zeta-diniobium pentoxide, interstitial magnesium atom | DFT-r2SCAN | closest magnesium–oxygen distance, charge state +2: 1.94 Å | closest magnesium–oxygen distance, charge state +1: 1.93 Å
macedonite (lead(II) titanate), magnesium dopant on a lead site | DD-RSH-CAM | closest magnesium–oxygen distance, charge state 0: 1.99 Å | off-centre displacement of the Mg atom at charge 0: 0.82 Å
inverse spinel dizinc stannate (P4122), interstitial magnesium atom | DFT-r2SCAN (remark: the guest may have taken a host atom's site) | closest magnesium–oxygen distance, charge state +2: 2.03 Å
cubic scandium sesquioxide (Ia-3), magnesium dopant on a scandium site, on the 24d site with 6 O neighbours at a mean 2.12 Å | DFT-HSE06 | closest magnesium–oxygen distance, charge state +3: 1.93 Å | off-centre displacement of the Mg atom at charge +3: 0.49 Å | closest magnesium–oxygen distance, charge state +1: 2.05 Å | off-centre displacement of the Mg atom at charge +1: 0.22 Å | closest magnesium–oxygen distance, charge state -1: 2.08 Å | off-centre displacement of the Mg atom at charge -1: 0.02 Å
tetragonal hafnium(IV) oxide, interstitial magnesium atom | DFT-r2SCAN (remark: this charge state isn't settled) | closest magnesium–oxygen distance, charge state +2: 1.99 Å | closest magnesium–oxygen distance, charge state 0: 1.96 Å
α-Ga2O3 (R-3c), Mg on Ga's site | DD-RSH-CAM | closest magnesium–oxygen distance, charge state +1: 1.92 Å | off-centre displacement of the Mg atom at charge +1: 0.23 Å | closest magnesium–oxygen distance, charge state 0: 1.99 Å | off-centre displacement of the Mg atom at charge 0: 0.12 Å | closest magnesium–oxygen distance, charge state -1: 2.00 Å | off-centre displacement of the Mg atom at charge -1: 0.02 Å
orthorhombic perovskite lead(II) zirconate (Pbam), magnesium dopant on a lead site, on the 4g site with 4 O neighbours at a mean 2.50 Å | DFT-r2SCAN (remark: this charge state isn't settled) | closest magnesium–oxygen distance, charge state +1: 2.03 Å | off-centre displacement of the Mg atom at charge +1: 0.56 Å | closest magnesium–oxygen distance, charge state 0: 2.01 Å | off-centre displacement of the Mg atom at charge 0: 0.55 Å | closest magnesium–oxygen distance, charge state -2: 2.02 Å | off-centre displacement of the Mg atom at charge -2: 0.56 Å
zirconium(IV) oxide (P42/nmc), interstitial magnesium atom | DFT-HSE06 | closest magnesium–oxygen distance, charge state +2: 1.98 Å | closest magnesium–oxygen distance, charge state +1: 1.97 Å
ceria (ceric oxide), interstitial magnesium atom | DFT-HSE06 (remark: this charge state isn't settled) | closest magnesium–oxygen distance, charge state +2: 2.25 Å | closest magnesium–oxygen distance, charge state +1: 2.26 Å
bixbyite dysprosium sesquioxide, magnesium dopant on a dysprosium site, on the 8a site with 6 O neighbours at a mean 2.28 Å | DD-RSH-CAM | closest magnesium–oxygen distance, charge state +3: 1.91 Å | off-centre displacement of the Mg atom at charge +3: 0.65 Å | closest magnesium–oxygen distance, charge state +2: 1.97 Å | off-centre displacement of the Mg atom at charge +2: 0.52 Å | closest magnesium–oxygen distance, charge state +1: 2.00 Å | off-centre displacement of the Mg atom at charge +1: 0.34 Å
α-quartz germanium(IV) oxide (P3121), magnesium dopant on a germanium site | DFT-r2SCAN (remark: this charge state isn't settled) | closest magnesium–oxygen distance, charge state -2: 1.91 Å | off-centre displacement of the Mg atom at charge -2: 0.16 Å
rutile (titanium(IV) oxide), magnesium dopant on a titanium site | DFT-HSE06 | closest magnesium–oxygen distance, charge state 0: 1.93 Å | off-centre displacement of the Mg atom at charge 0: 0.23 Å | closest magnesium–oxygen distance, charge state -2: 2.06 Å | off-centre displacement of the Mg atom at charge -2: 0.00 Å
cubic yttrium sesquioxide, magnesium dopant on an yttrium site, on the 24d site with 6 O neighbours at a mean 2.28 Å | DD-RSH-CAM | closest magnesium–oxygen distance, charge state 0: 2.02 Å | off-centre displacement of the Mg atom at charge 0: 0.23 Å | closest magnesium–oxygen distance, charge state -1: 2.18 Å | off-centre displacement of the Mg atom at charge -1: 0.03 Å
tungstia (P21/c), magnesium dopant on a tungsten site | DFT-r2SCAN (remark: this charge state isn't settled) | closest magnesium–oxygen distance, charge state -4: 1.98 Å | off-centre displacement of the Mg atom at charge -4: 0.09 Å
HfZrO4 (P21), Mg on Hf's site, an ordered alloy | DFT-HSE06 | closest magnesium–oxygen distance, charge state +2: 1.99 Å | off-centre displacement of the Mg atom at charge +2: 0.38 Å | closest magnesium–oxygen distance, charge state 0: 1.97 Å | off-centre displacement of the Mg atom at charge 0: 0.30 Å | closest magnesium–oxygen distance, charge state -2: 2.06 Å | off-centre displacement of the Mg atom at charge -2: 0.11 Å
rutile tin(IV) oxide (P42/mnm), interstitial magnesium atom | DD-RSH-CAM | closest magnesium–oxygen distance, charge state +2: 1.87 Å
tausonite (strontium titanium trioxide), interstitial magnesium atom | DFT-HSE06 | closest magnesium–oxygen distance, charge state +2: 1.91 Å
ferroelectric lithium metatantalate (R3c), magnesium dopant on a tantalum site | DD-RSH-CAM (remark: this charge state isn't settled) | closest magnesium–oxygen distance, charge state +3: 1.88 Å | off-centre displacement of the Mg atom at charge +3: 0.48 Å | closest magnesium–oxygen distance, charge state +1: 1.88 Å | off-centre displacement of the Mg atom at charge +1: 0.54 Å | closest magnesium–oxygen distance, charge state 0: 1.90 Å | off-centre displacement of the Mg atom at charge 0: 0.45 Å
tetragonal tin(II) oxide, interstitial magnesium atom | DD-RSH-CAM | closest magnesium–oxygen distance, charge state +2: 1.96 Å | closest magnesium–oxygen distance, charge state +1: 1.98 Å | closest magnesium–oxygen distance, charge state 0: 1.99 Å